First-principles data

ZnS (space group P63mc)
functional: DFT-r2SCAN
largest longitudinal e: 0.16 C/m²
largest longitudinal d: 1.6 pC/N
largest shear d: 2.5 pC/N
size of hydrostatic d: 0.0 pC/N
largest longitudinal g: 20.5 mV m/N
largest thickness coupling k2: 0.2 %

Cu8Fe2O5(PO4)4 (space group C2, #5)
functional: r²SCAN+U and HSE06
largest longitudinal e: 0.19 C/m²
largest longitudinal d: 1.5 pC/N
largest shear d: 2.8 pC/N
size of hydrostatic d: 1.0 pC/N
largest longitudinal g: 14.0 mV m/N
largest thickness coupling k2: 0.2 %

BaZn3ScGaO7 (space group P63mc, #186)
functional: DFT-r2SCAN
largest longitudinal e: 0.97 C/m²
largest longitudinal d: 9.3 pC/N
largest shear d: 23.0 pC/N
size of hydrostatic d: 1.4 pC/N
largest longitudinal g: 32.8 mV m/N
largest shear thickness coupling k2: 9.2 %

CaMnOSe (space group Cmc21, #36)
functional: r²SCAN and HSE06
largest longitudinal e: 0.33 C/m²
largest longitudinal d: 6.5 pC/N
largest shear d: 14.5 pC/N
size of hydrostatic d: 1.5 pC/N
largest longitudinal g: 71.8 mV m/N
largest thickness coupling k2: 1.3 %

ordered MoTe0.5Se1.5 (space group P3m1, #156)
functional: r²SCAN+rVV10 and r²SCAN
largest longitudinal e: 0.16 C/m²
largest longitudinal d: 3.4 pC/N
largest shear d: 2.7 pC/N
size of hydrostatic d: 3.2 pC/N
largest longitudinal g: 51.7 mV m/N
largest thickness coupling k2: 0.8 %

BaSbAsO6 (space group P312, #149)
functional: DFT-r2SCAN
largest longitudinal e: 0.25 C/m²
largest longitudinal d: 2.5 pC/N
largest shear d: 5.7 pC/N
size of hydrostatic d: 0.0 pC/N
largest longitudinal g: 25.1 mV m/N
largest thickness coupling k2: 0.3 %

ordered SnSe0.5S1.5 (space group Cm, #8)
functional: r²SCAN+rVV10 and r²SCAN
largest longitudinal e: 0.08 C/m²
largest longitudinal d: 2.2 pC/N
largest shear d: 4.2 pC/N
size of hydrostatic d: 1.4 pC/N
largest longitudinal g: 29.5 mV m/N
largest thickness coupling k2: 0.1 %

C3H3MnNaO6 (space group P213)
functional: r²SCAN+U+rVV10 and HSE06
largest longitudinal e: 0.10 C/m²
largest longitudinal d: 6.2 pC/N
largest shear d: 10.8 pC/N
size of hydrostatic d: 0.0 pC/N
largest longitudinal g: 168 mV m/N
largest thickness coupling k2: 1.1 %

Dy3TaO7 (space group C2221)
functional: DFT-r2SCAN
largest longitudinal e: 0.14 C/m²
largest longitudinal d: 0.8 pC/N
largest shear d: 3.4 pC/N
size of hydrostatic d: 0.0 pC/N
largest longitudinal g: 4.2 mV m/N
largest thickness coupling k2: 0.0 %

HfAuAl (space group F-43m, #216)
functional: DFT-r2SCAN
largest longitudinal e: 0.78 C/m²
largest longitudinal d: 5.0 pC/N
largest shear d: 8.6 pC/N
size of hydrostatic d: 0.0 pC/N
largest longitudinal g: 26.0 mV m/N
largest thickness coupling k2: 1.3 %

Sr3AlSbO7 (space group I4mm, #107)
functional: DFT-r2SCAN
largest longitudinal e: 1.90 C/m²
largest longitudinal d: 19.9 pC/N
largest shear d: 17.8 pC/N
size of hydrostatic d: 11.1 pC/N
largest longitudinal g: 123 mV m/N
largest thickness coupling k2: 18.1 %

K2Zn2Si8O19 (space group C2, #5)
functional: DFT-r2SCAN
largest longitudinal e: 0.29 C/m²
largest longitudinal d: 3.6 pC/N
largest shear d: 4.9 pC/N
size of hydrostatic d: 3.8 pC/N
largest longitudinal g: 65.4 mV m/N
largest thickness coupling k2: 1.9 %

MgZn7O8 (space group Cm)
functional: DFT-r2SCAN
largest longitudinal e: 1.32 C/m²
largest longitudinal d: 12.6 pC/N
largest shear d: 17.3 pC/N
size of hydrostatic d: 0.4 pC/N
largest longitudinal g: 120 mV m/N
largest thickness coupling k2: 9.2 %

Fe3Al2Si3O12 (space group Cc, #9)
functional: r²SCAN+U and HSE06
largest longitudinal e: 0.26 C/m²
largest longitudinal d: 1.0 pC/N
largest shear d: 1.2 pC/N
size of hydrostatic d: 0.6 pC/N
largest longitudinal g: 8.7 mV m/N
largest thickness coupling k2: 0.2 %

ZnIn2TeSe3 (space group P1)
functional: r²SCAN+rVV10 and r²SCAN
largest longitudinal e: 0.29 C/m²
largest longitudinal d: 5.0 pC/N
largest shear d: 8.9 pC/N
size of hydrostatic d: 0.6 pC/N
largest longitudinal g: 51.4 mV m/N
largest thickness coupling k2: 1.1 %

Zn2MnWN4 (space group I-42m, #121)
functional: r²SCAN and HSE06
largest longitudinal e: 0.36 C/m²
largest longitudinal d: 2.3 pC/N
largest shear d: 6.4 pC/N
size of hydrostatic d: 0.0 pC/N
largest longitudinal g: 20.9 mV m/N
largest thickness coupling k2: 0.5 %